Calculated properties

* the gas-phase dissociative electron attachment e⁻ + GeCl3(NiPr2) → GeCl2(NiPr2)⁻ + Cl: B2GP-PLYP-D3(BJ)//ωB97X-D3(BJ) (remark: not checked against measurements) thermochemical threshold E$_{th}$(0 K) 0.79 eV
* gas-phase reaction Ca(acac)2 → Ca(acac) + acac, acac: acetylacetonato: a collision-limit estimate on ωB97M-V//PBE0-D3(BJ) (remark: not checked against measurements) log₁₀ of the upper-bound high-pressure-limit rate coefficient in s⁻¹ at 200 °C -36.9, log₁₀ of the upper-bound high-pressure-limit rate coefficient in s⁻¹ at 300 °C -26.9, log₁₀ of the upper-bound high-pressure-limit rate coefficient in s⁻¹ at 400 °C -19.8
* c-Si, In on a lattice site neighboring the H interstitial, charge 0, atom: Si with 3 Si at 2.33 Å and 1 In at 2.51 Å, 2.5 Å from the defect: PBEsol ΔSCF on r²SCAN geometries (remark: such values missed their lab check; one k-point can split like atoms by about 0.3 eV; the frozen core may make Si's shifts 10 to 20% too large) Si 2p core-level shift (CLS) referenced to the ideal bulk crystal -0.40 eV
* BHCl$_{2}$/Rh(211) adsorption system: RPBE//rev-vdW-DF2 (remark: the same calculation in rev-vdW-DF2 missed its lab check; some starts fell apart, so it may be short-lived) E$_{ads}$ (negative if bound) -1.10 eV, ΔE$_{f}$ (vs. HCl(g), BH$_{3}$(g), H$_{2}$(g)) -2.72 eV
* amorphous InZnO_x (In/Zn = 1/3), In atom (bonded to 6 O at 2.13 to 2.38 Å), defect-free, quenched sample 2: r²SCAN with semicore states (remark: such values missed their lab check, which had only other elements; a learned potential made the glass) ¹¹⁵In NMR quadrupolar coupling parameter C_Q 136 MHz
* reduced-density amorphous InGaZnO$_{4}$ (ρ = 5.53 g cm⁻³), O atom (bonded to 2 In and 1 Ga; 3.95 Å from the defect) at an O vacancy (charge 0; the missing O was bonded to 3 In and 1 Zn; nearest metals In at 1.7 Å, Zn at 2.0 Å, In at 2.5 Å, In at 2.9 Å and In at 2.9 Å): HSE06 on r²SCAN geometries (remark: such values missed their lab check; a learned potential made the glass) C_Q(¹⁷O) 5.29 MHz
* dissociative ionization of gaseous MnOBr into MnBr + O⁺ + 2 e⁻ by electron impact: ωB97M-V//ωB97X-D3(BJ) (remark: not checked against measurements; unsure, as CCSD(T) disagrees; spin-contaminated) thermochemical threshold E$_{th}$(0 K) 17.82 eV
* isolated Co⁰–W⁰ atom pair, lowest electronic state found, head-on collision, by centre-of-mass energy: scalar-relativistic Hartree-Fock (remark: not checked against measurements; lacks spin-orbit coupling, which matters here) r$_{min}$ at 10 eV 1.673 Å, r$_{min}$ at 30 eV 1.329 Å, r$_{min}$ at 100 eV 1.061 Å
* MgO in Fm$\bar{3}$m, oxygen divacancy, in its lowest form at each charge: DD-r²SCAN (remark: not checked against measurements) relaxation volume of the defect with charge +1, electron chemical potential at the VBM 4.4 Å^3, relaxation volume ΔV$_{rel}$ of the +1 charge state, Fermi energy at the conduction band edge 14.8 Å^3
* acid dissociation [GeCl$_{2}$(OH)$_{2}$(H$_{2}$O)] ⇌ [GeCl$_{2}$(OH)$_{3}$]⁻ + H⁺ in water: PBE0-D3(BJ)/SMD//B3LYP-D4 with no outer waters and a literature proton hydration energy (remark: the same calculation in ωB97M-V/SMD missed its lab check; the method's mean absolute error on like measurements is 4.1 log units) acid dissociation constant (pKa) at 25 °C -1.5
* aqueous [Ba(C3H2O4)(H2O)6], distorted dodecahedral, singlet, ligand bound by 2 carboxyl O; ligand, in any protonation state: malonate: ωB97M-V/SMD//B3LYP-D4 with no outer waters min. Wiberg BO for Ba–O(carboxyl) 0.03, largest barium–carboxyl oxygen Wiberg bond order 0.06, lowest Ba–OH2 Wiberg bond index 0.03, highest Wiberg bond index (WBI) between Ba and a coordinated water molecule 0.04
* reaction TiF$_{4}$(g) + Si$_{2}$H$_{6}$(g) → Ti(SiH$_{3}$)F$_{3}$(g) + SiH$_{3}$F(g): ωB97M-V//ωB97X-D3(BJ) (remark: not checked against measurements) 298 K activation enthalpy for the singlet channel measured from the separated-reactant asymptote 153.4 kJ/mol
* gaseous tetrachlorooxomolybdenum (MoOCl4), Cl atom (bonded to Mo; one of 4 alike), isolated molecule: r²SCAN+rVV10 chlorine–molybdenum bond length 2.29 Å
* BN(C(CH$_{3}$)(NCH$_{3}$))(CH$_{3}$)* on Cu(111): r²SCAN+rVV10//rev-vdW-DF2 (remark: the same calculation in rev-vdW-DF2 missed its lab check) formation energy with BH$_{3}$(g), NH$_{3}$(g), CH$_{4}$(g) and H$_{2}$(g) as reference species 3.11 eV
* Ru(0001) + (2×2)-O_hcp at θ = 1/4, reaction Ru(tmm)(CO)3 → Ru(tmm)(CO)2* + CO* (Ru(tmm)(CO)3 = tricarbonyl(trimethylenemethane)ruthenium), 1.01 nm² cell: optB88-vdW//r²SCAN+rVV10 (remark: r2SCAN+rVV10 missed its lab check on barriers) activation barrier relative to the adsorbed state 0.34 eV, ΔE‡ relative to the separated reactants -2.15 eV
* Al$_{2}$O$_{3}$(0001) (α phase, bare surface), reaction Al* + HCOOH(g) → Al(HCOO)* + H* (on O) at a top Al atom (originally bonded to 3 O), 1.37 nm² cell: r²SCAN+rVV10 (remark: not checked against measurements) ligand-uptake reaction energy -2.55 eV
* WSi2 in I4/mmm, C11b structure, in shear on (001) along [100], other stresses relaxed: r2SCAN τ$_{true}$(γ = 21%) 38.4 GPa
* isolated Al⁰–Ru⁰ atom pair, lowest electronic state found, positive if the Ru end is positive: scalar-relativistic r²SCAN μ at 1.8 Å separation 0.74 D, μ at 2 Å separation 1.01 D
* B-substituted wurtzite Ga$_{0.75}$Sc$_{0.25}$N (12.5% cation-site substitution), stress-free, one quasi-random Ga30Sc12B6N48 cell, uniform polarization reversal through the layered hexagonal structure: LDA (remark: not checked against measurements) polarisation switching barrier 229.6 meV per formula unit, energy offset of the reversed-polarization state from the starting state, without dopant migration -12.1 meV per formula unit
* cubic GaP, Si substitutional on Ga, charge +1: HSE06 Si self-force constant (same in all directions) 14.7 eV/Å²
* gas-phase reaction Mo(NEtMe)6 → Mo(NHMe)(NEtMe)5 + C2H4: transition-state theory on r²SCAN-D4//PBE0-D3(BJ) (remark: not checked against measurements; the program warned about an electronic state) decadic logarithm of k∞ in s⁻¹ at a temperature of 200 °C -13.6, decadic logarithm of k∞ in s⁻¹ at a temperature of 300 °C -8.8, decadic logarithm of k∞ in s⁻¹ at a temperature of 400 °C -5.4
* oxygen interstitial (O_i) in a-In-Ga-Zn-O with In:Ga:Zn = 2:3:1, at a site where it rests at charge 0 as a peroxide ion, with O bonded to Ga at 1.93 Å, In at 2.18 Å, In at 2.41 Å, and O bonded to Ga at 2.04 Å, Ga at 2.25 Å: HISS (remark: a learned potential made the glass; not checked against measurements, and a related check on crystals missed; a single hole may be bound too weakly; one site in one model) E$_{CBM}$ - E(0/-) 1.24 eV, E$_{CBM}$ - E(-/2-) 1.92 eV, E(0/-) - E$_{VBM}$ 2.42 eV, E(-/2-) - E$_{VBM}$ 1.73 eV
* the gas-phase reaction [ScPh3]2 → 2 ScPh3: a collision-limit estimate on ωB97M(2)//PBE0-D3(BJ) (remark: not checked against measurements) log₁₀ of the upper-bound high-pressure-limit rate coefficient in s⁻¹ at 200 °C -12.6, log₁₀ of the upper-bound high-pressure-limit rate coefficient in s⁻¹ at 300 °C -6.8, log₁₀ of the upper-bound high-pressure-limit rate coefficient in s⁻¹ at 400 °C -2.7
* gaseous [(LiF)2]⁺, doublet, cation of: lithium fluoride dimer: ωB97X-D3(BJ) vibrational wavenumber in the harmonic approximation (mode 1 out of 6, lowest first) 156 cm-1, vibrational wavenumber in the harmonic approximation (mode 2 out of 6, lowest first) 270 cm-1, vibrational wavenumber in the harmonic approximation (mode 3 out of 6, lowest first) 351 cm-1, vibrational wavenumber in the harmonic approximation (mode 4 out of 6, lowest first) 448 cm-1, vibrational wavenumber in the harmonic approximation (mode 5 out of 6, lowest first) 530 cm-1, vibrational wavenumber in the harmonic approximation (mode 6 out of 6, lowest first) 573 cm-1
* SiO2 on Si(001) (model 2), Si atom (bonded to 4 Si at 2.33 to 2.44 Å; 1.3 Å from the defect's centre; 1.5 Å into the Si from the interface) at an O vacancy (charge 0; 0.9 Å into the Si from the interface) in a stack: PBEsol ΔSCF on HSE06 geometries (remark: atoms' shifts narrowly missed their lab check; one small model of the interface; the frozen core made Si's shifts 12% too large in test molecules) Si 2p core-level shift relative to the same atom in the defect-free structure -0.71 eV, initial-state Si 2p binding energy shift relative to the same atom in the defect-free structure -0.37 eV, contribution of final-state screening to the silicon 2p XPS shift compared with the same atom without the defect -0.34 eV
* product complex for the gas-phase ligand-exchange reaction NbF$_{5}$ + Al(CH$_{3}$)$_{3}$ → Nb(CH$_{3}$)F$_{4}$ + Al(CH$_{3}$)$_{2}$F, singlet: ωB97X-D3(BJ) interatomic distance R(Nb-F) for the bond cleaved during the reaction 2.13 Å, Nb-F Mayer bond order (bond broken by the reaction) 0.37, interatomic distance R(Al-C) for the bond cleaved during the reaction 4.37 Å, Al-C Mayer bond order (bond broken by the reaction) 0.00, distance between the Nb and C atoms that become bonded in the reaction 2.11 Å, Mayer bond index of the Nb-C bond that the reaction creates 1.16
* H-terminated Ge(001)-(2×1), reaction H* + H* → H2(g) (recombinative desorption) with one atom from each of two neighbouring top atoms that aren't dimerised (GeH-H and SnH-H), 2.56 nm² cell: transition-state theory on RPBE//r²SCAN+rVV10 (remark: r2SCAN+rVV10 missed its lab check on barriers; a lower path may exist) decadic logarithm of the kinetic constant for passing over the barrier, k in s⁻¹, at 300 °C 2.2, decadic logarithm of the kinetic constant for passing over the barrier, k in s⁻¹, at 400 °C 4.0, decadic logarithm of the kinetic constant for passing over the barrier, k in s⁻¹, at 500 °C 5.3
* an O vacancy with added 2 H near the interface of amorphous HfO2 on amorphous InGaZn4O7, 5.4 Å into the amorphous HfO2 from interface 1: HSE06 (remark: one site in one model; shallow levels aren't counted; the passivant doesn't stay bonded at the defect; the defect moves or rebonds away from this site) stable charge state q for any E$_{F}$ in the a-InGaZn$_{4}$O$_{7}$ gap 4 e
* amorphous In-Ga-Zn oxide (In:Ga:Zn = 5:1:6), O atom (bonded to 1 In and 3 Zn at 1.97 to 2.18 Å), defect-free, quenched sample 2: r²SCAN with semicore states (remark: such values missed their lab check; a learned potential made the glass) C_Q(¹⁷O) 1.39 MHz
* low-cristobalite SiO$_{2}$(101) (single-silanol coverage: 4.9 nm⁻²), band of the O-H stretch of OH bonded to Si (2 modes per cell) at the reacting site before the step Mo(CO)6 → Mo(CO)5* + CO, 1.6 nm² cell: r²SCAN+rVV10 (remark: such values missed their lab check in r2SCAN+rVV10) intensity-weighted harmonic frequency ΣI_iω_i/ΣI_i 3773 cm-1, anharmonic frequency (Morse estimate) 3582 cm-1, harmonic wavenumber ν̃ of the deuterated analogue (D instead of H) 2748 cm-1
* *CH$_{2}$CCH$_{2}$ + *O → *CH$_{2}$CCH + *OH on Ir(111): r²SCAN+rVV10//rev-vdW-DF2 (remark: not checked against measurements) ΔE$_{rxn}$ (species adsorbed separately) 0.09 eV
* F⁻ + HfCl$_{3}$⁺ ion-pair channel of gas-phase HfFCl$_{3}$ under electron impact: B2GP-PLYP-D3(BJ)//ωB97X-D3(BJ) (remark: not checked against measurements) thermochemical threshold E$_{th}$(0 K) 11.25 eV